First-principles data

Compound  Symmetry  System  Method  Result  lab value
tetragonal manganese distannide  I4/mcm  -  PBEsol  density of states within about 0.4 eV of the Fermi level 0.635 states/eV per atom; spin polarisation near the Fermi level -28.08 %; largest spin moment on one atom 2.192 μB  ordered moment 2.36 μB (CuAl2 (C16) type, for Mn, 77 K, neutron diffraction)
Ta2WV3C6  C2/m  neutral V vacancy (site 1 of 2), 24-atom cell  HSEsol  density of states within about 0.4 eV of the Fermi level 0.340 states/eV per atom  -
triclinic Ni4PdSn  P-1  -  PBEsol  density of states within about 0.4 eV of the Fermi level 1.401 states/eV per atom  -
rhombohedral LaRuPd2Al4  R-3m  neutral antisite Al on the La sublattice (Al_La), 32-atom supercell  r2SCAN  density of states within about 0.4 eV of the Fermi level 0.409 states/eV per atom  -
cubic Zr4N  Pm-3m  O atom occupying a N lattice site (O_N), 1-in-8 replacement  r2SCAN  density of states within about 0.4 eV of the Fermi level 0.801 states/eV per atom  -
rhombohedral Hf2Ta2V3C7  R-3m  Zr atom occupying a Ta lattice site (Zr_Ta), Zr doping level: 25%  r2SCAN  density of states within about 0.4 eV of the Fermi level 0.386 states/eV per atom  -
Y2Ni4Ga3Si  P-4m2  neutral Y vacancy, 30-atom cell  r2SCAN  density of states within about 0.4 eV of the Fermi level 0.599 states/eV per atom  -
monoclinic Sc10Sb5As3Se2  Pm  -  r2SCAN  density of states within about 0.4 eV of the Fermi level 0.301 states/eV per atom; energy of mixing from Sc5Sb4Se and Sc5As4Se in the I4/m structure 24.96 meV/atom  -
monoclinic RbCuTe3  C2/c  Pd atom occupying a Cu lattice site (Pd_Cu), 1-in-6 replacement  rev-vdW-DF2  density of states within about 0.4 eV of the Fermi level 0.403 states/eV per atom  -
Y2C2Se  P-1  Zr substituting for Y, 1 in 12  r2SCAN  density of states within about 0.4 eV of the Fermi level 0.284 states/eV per atom  -
famatinite-type Cu3AsSe4  -  Ta atom occupying a Cu lattice site (Ta_Cu) (site 2 of 2), 1-in-15 replacement  BEEF-vdW  density of states within about 0.4 eV of the Fermi level 0.388 states/eV per atom  -
monoclinic IrSnSe4  C2/m  -  r2SCAN-L  density of states within about 0.4 eV of the Fermi level 0.619 states/eV per atom  -
tetragonal Ti3Si2  P4/mbm  -  PBEsol  density of states within about 0.4 eV of the Fermi level 0.783 states/eV per atom  -
rhombohedral Pd2NiSn4  R-3m  Sb atom occupying a Sn lattice site (Sb_Sn) (7-fold site), 1-in-16 replacement  PBEsol  density of states within about 0.4 eV of the Fermi level 0.392 states/eV per atom  -
hexagonal LaNiSb  P63/mmc  Si atom occupying a Sb lattice site (Si_Sb), 1-in-8 replacement  PBEsol  density of states within about 0.4 eV of the Fermi level 0.618 states/eV per atom  -
trigonal TiV3C2Ge2  P3m1  As atom occupying a Ge lattice site (As_Ge) (6-fold site), 1-in-8 replacement  r2SCAN-L  density of states within about 0.4 eV of the Fermi level 0.580 states/eV per atom  -